Simulation summary

| formula | symmetry | system | theory | remark | defect formation energy E_form of a closely spaced antisite pair [eV] |
|---|---|---|---|---|---|
| Ag2BeSiTe4 | I-4 | Be and Si on each other's sites, charge: 0 | r2SCAN+rVV10 | - | 0.82 |
| SnMg2GeN4 | Pmn2_1, No. 31 | paired Ge-on-Sn and Sn-on-Ge antisites, charge: 0 | DFT (r2SCAN) | - | 0.39 |
| YPtGe2 | Immm | Ge and Pt on each other's sites, charge: 0 | DFT (r2SCAN) | - | 1.59 |
| cubic silicon diphosphide | - | paired P-on-Si and Si-on-P antisites, charge: 0 | DFT (r2SCAN) | - | 1.91 |
| C40 vanadium disilicide | - | paired Si-on-V and V-on-Si antisites, charge: 0 | DFT (r2SCAN) | - | 4.19 |
| GaCd2AgTe4 | I-42m, No. 121 | paired Ag-on-Cd and Cd-on-Ag antisites, charge: 0 | r2SCAN+rVV10 | - | 0.21 |
| Pt2Pd2Ni | I4/mmm, No. 139 | paired Pd-on-Pt and Pt-on-Pd antisites, charge: 0 | DFT (r2SCAN) | - | 0.14 |
| Sr3SeF3 | R-3, No. 148 | paired F-on-Se and Se-on-F antisites, charge: 0 | DFT (r2SCAN) | ends as another defect, in which an exchanged atom lies far from the site that it was given | 1.37 |
| brownmillerite AlMnCa2O5 | - | paired Al-on-Mn and Mn-on-Al antisites, charge: 0 | r2SCAN+U | - | 0.92 |
| NiMg3O4 | Pm-3m, No. 221 | paired Mg-on-Ni and Ni-on-Mg antisites, charge: 0 | r2SCAN+U | - | 0.14 |
| AlCu2La2 | C2/c, No. 15 | paired Al-on-Cu and Cu-on-Al antisites, charge: 0 | DFT (r2SCAN) | - | 0.63 |
| SnPd12Sc3 | P4/mmm, No. 123 | paired Sc-on-Sn and Sn-on-Sc antisites, charge: 0 | DFT (r2SCAN) | - | -0.02 |
| auricupride (AuCu3) | - | paired Au-on-Cu and Cu-on-Au antisites, charge: 0 | DFT (r2SCAN) | - | 0.36 |
| Zn16Cu7Zr6 | Fm-3m, No. 225 | paired Cu-on-Zn and Zn-on-Cu antisites, charge: 0 | DFT (r2SCAN) | - | 0.11 |
| SrNiIn4 | Cmcm | In and Ni on each other's sites, charge: 0 | DFT (r2SCAN) | - | 1.49 |
| Cu3Sn | Cmcm | Cu and Sn on each other's sites, charge: 0 | DFT (r2SCAN) | - | 1.06 |
| Zr3Gd4O12 | P-1, No. 2 | paired Gd-on-Zr and Zr-on-Gd antisites, charge: 0 | DFT (r2SCAN) | - | 0.38 |
| MnMgGe | P4/nmm, No. 129 | paired Mg-on-Mn and Mn-on-Mg antisites, charge: 0 | DFT (r2SCAN) | - | 0.91 |
| CuWO3F2 | P21/m | Cu and W on each other's sites, charge: 0 | DFT (r2SCAN) | - | 5.93 |
| RuCa4O6 | R-3c, No. 167 | paired Ca-on-Ru and Ru-on-Ca antisites, charge: 0 | DFT (r2SCAN) | - | 3.27 |
| In2Ti2O7 | C2/m | In and Ti on each other's sites, charge: 0 | DFT (r2SCAN) | - | 1.27 |
| Cu7Mn | Fm-3m, No. 225 | paired Cu-on-Mn and Mn-on-Cu antisites, charge: 0 | DFT (r2SCAN) | - | -0.23 |
| SnGeO4 | I41md | Ge and Sn on each other's sites, charge: 0 | DFT (r2SCAN) | - | -0.20 |
| Hf3Sc5N8 | R-3m, No. 166 | paired Hf-on-Sc and Sc-on-Hf antisites, charge: 0 | DFT (r2SCAN) | - | 0.06 |